Formula & Symmetry & Case & Theory & Remark & Result \\
\hline
Ba$_{2}$ZrCrO$_{6}$ & Fm$\bar{3}$m & indium dopant on a chromium site, 1 of 4 replaced & r²SCAN & - & density of states within about 0.4 eV of the Fermi energy 0.180 states/eV per atom; near-E$_{F}$ spin polarization 95.10 %; net spin magnetization integrated over the cell 5 μ_B; largest local spin magnetic moment μ$_{spin}$ 1.595 μ_B \\
MoSi$_{7}$C$_{8}$ & P3m1 & - & HSE03 & - & density of states within about 0.4 eV of the Fermi energy 0.091 states/eV per atom \\
Sc3Ru3BP2 & P-62m & Cu substituting for Ru, 11.1% Cu & HSE & - & density of states within about 0.4 eV of the Fermi energy 0.219 states/eV per atom \\
Mg2AuGa2 & C2/m & - & rev-vdW-DF2 & - & density of states within about 0.4 eV of the Fermi energy 0.300 states/eV per atom \\
La$_{2}$Ag$_{3}$GaAl$_{4}$ & P$\bar{4}$m2 & - & SCAN+rVV10 & - & density of states within about 0.4 eV of the Fermi energy 0.453 states/eV per atom \\
PtPd$_{3}$Te$_{8}$ & C2/m & - & r²SCAN & - & density of states within about 0.4 eV of the Fermi energy 0.430 states/eV per atom \\
inverse perovskite Yb$_{3}$SnO & - & - & LAK & - & density of states within about 0.4 eV of the Fermi energy 0.053 states/eV per atom \\
YMn2Al2C & P4/mmm & N substituting for C, 1 in 4 & r²SCAN & - & density of states within about 0.4 eV of the Fermi energy 0.472 states/eV per atom; near-E$_{F}$ spin polarization 1.10 %; net spin magnetization integrated over the cell 11.19 μ_B; largest local spin magnetic moment μ$_{spin}$ 1.696 μ_B \\
ScTi2Ga4 & I4/mmm & neutral Ga vacancy, 28-atom cell & MS-PBEl & - & density of states within about 0.4 eV of the Fermi energy 0.799 states/eV per atom \\
Ti$_{2}$V$_{13}$W$_{12}$ & Cm & widely separated impurity pair & TM & - & density of states within about 0.4 eV of the Fermi energy 1.096 states/eV per atom \\
PtAu$_{2}$Cu$_{4}$ & I4/mmm & aluminum dopant on a platinum site, 1 of 4 replaced & GGA-PBEsol & - & density of states within about 0.4 eV of the Fermi energy 0.339 states/eV per atom \\
Hf$_{3}$Zr$_{3}$CN$_{3}$ & Cm & neutral vacant nitrogen site (site 1 of 3), simulation box of 30 atoms & MS1 & - & density of states within about 0.4 eV of the Fermi energy 0.512 states/eV per atom \\
hP12-tungsten diboride & - & - & WC & - & density of states within about 0.4 eV of the Fermi energy 0.273 states/eV per atom \\
indium antimonide-IV & Cmcm & - & vdW-DF2 & - & density of states within about 0.4 eV of the Fermi energy 0.370 states/eV per atom \\
Sr$_{2}$Pd$_{4}$Zn$_{5}$ & Fmmm & neutral vacant zinc site (site 3 of 3), simulation box of 33 atoms & GGA-PBEsol & - & density of states within about 0.4 eV of the Fermi energy 0.330 states/eV per atom \\
Cu3Au-type MnNi$_{3}$ & - & lithium dopant on a nickel site, 1 of 24 replaced & r²SCAN & - & density of states within about 0.4 eV of the Fermi energy 0.677 states/eV per atom; near-E$_{F}$ spin polarization -30.30 %; net spin magnetization integrated over the cell 43.68 μ_B; largest local spin magnetic moment μ$_{spin}$ 3.658 μ_B \\
Nb$_{9}$Mo$_{7}$ & Pm$\bar{3}$m & tungsten dopant on a niobium site (next to 8 Nb), 1 of 18 replaced & vdW-DF3-opt1 & - & density of states within about 0.4 eV of the Fermi energy 0.707 states/eV per atom \\
WZn$_{6}$ & Fm$\bar{3}$m & neutral zinc on the tungsten site, simulation box of 28 atoms & GGA-PBEsol & doubtful & density of states within about 0.4 eV of the Fermi energy 0.378 states/eV per atom \\
Si2CGe & Cm & - & SOGGA & - & density of states within about 0.4 eV of the Fermi energy 0.172 states/eV per atom \\
Hf4TaSe10 & C2/m & neutral H interstitial, 30-atom cell & HSE06+D3(BJ) & - & density of states within about 0.4 eV of the Fermi energy 0.160 states/eV per atom \\
ZrNiSi & Imm2 & niobium dopant on a zirconium site (site 1 of 2), 1 of 8 replaced & r²SCAN & - & density of states within about 0.4 eV of the Fermi energy 0.534 states/eV per atom \\
Hf2TiTaN & P4/mmm & Zr substituting for Hf, 1 in 12 & r²SCAN+SOC & - & density of states within about 0.4 eV of the Fermi energy 0.665 states/eV per atom \\
Y$_{3}$PdAg$_{2}$ & P$\bar{3}$m1 & platinum dopant on a palladium site, 1 of 6 replaced & r²SCAN & - & density of states within about 0.4 eV of the Fermi energy 0.639 states/eV per atom \\
Ru$_{4}$Zn$_{2}$SnGe & P4/mmm & - & GGA-PBEsol & - & density of states within about 0.4 eV of the Fermi energy 0.907 states/eV per atom \\